We ran PBE on the (11-20) facet of W-Mo compound WMo2 in P-3m1 (6.7 Å film) (remark: doubtful) and found that its density of states N(E) averaged over approximately EF ± 0.2 eV is 0.911 states/eV per atom.
We ran PBE on the (11-20) facet of AsMnSbTi in P3m1 (7.5 Å film) and found that its density of states N(E) averaged over approximately EF ± 0.2 eV is 0.711 states/eV per atom, its spin polarization near the Fermi level is 6.45 % and its largest single-site spin moment (m_max) is 3.514 Bohr magnetons.
We ran PBEsol on the (010) facet of PtPdGe2 (platinum palladium germanide) in P21/m (5.5 Å film) and found that its density of states N(E) averaged over approximately EF ± 0.2 eV is 0.464 states/eV per atom.
When a (001) slab of NiSi (nickel silicide) (about 8 Å thick, with Al for the outermost Si) is calculated with PBEsol (remark: doubtful), the density of states N(E) averaged over approximately EF ± 0.2 eV is 0.406 states/eV per atom.
When the (001) facet of scheelite-type CrO4Y (8.4 Å film) is calculated with PBEsol, the density of states N(E) averaged over approximately EF ± 0.2 eV is 0.438 states/eV per atom, the spin polarization near the Fermi level is 99.87 % and the largest single-site spin moment (m_max) is 1.008 Bohr magnetons.
When the (101) facet of W-Pt compound WPt in P4/mmm (11.4 Å film) is calculated with optB88-vdW, the density of states N(E) averaged over approximately EF ± 0.2 eV is 0.978 states/eV per atom.
We ran PBEsol on the (100) surface of RhCuAl4 in I422 (12.1 Å film) (remark: doubtful) and found that its density of states N(E) averaged over approximately EF ± 0.2 eV is 0.451 states/eV per atom.
We ran PBE on the (110) surface of Hf4ZrC5 in C2/m (6.2 Å film) and found that its density of states N(E) averaged over approximately EF ± 0.2 eV is 0.253 states/eV per atom.